HSE06 run on KCu2Se2 in I4/mmm, r2SCAN structure finished: ballistic conductance per unit area across the (001) plane = 0.0971 ×10¹⁵ S/m², ballistic conductance per unit area across the (100) plane = 0.366 ×10¹⁵ S/m², ballistic conductance per unit area across the (110) plane = 0.380 ×10¹⁵ S/m², ballistic conductance per unit area across the (101) plane = 0.355 ×10¹⁵ S/m², ballistic conductance per unit area across the (111) plane = 0.374 ×10¹⁵ S/m²
HSE06 run on Rh3La2Si5 in Ibam, crystal structure from r2SCAN, cell edges c, a, b in order of increasing length finished: ballistic conductance per unit area across the (111) plane = 0.324 ×10¹⁵ S/m²